Calculated properties

Calculations on a Zn atom (bonded to 5 O at 1.91 to 2.49 Å) in amorphous InGaZnO4 (cooled at 3 K/ps) (defect-free, quenched sample 5) with r²SCAN (remark: such values missed their lab check; a learned potential made the glass) yield a quadrupole coupling C_Q of ⁶⁷Zn of 24.2 MHz and a field-gradient asymmetry η of 0.24.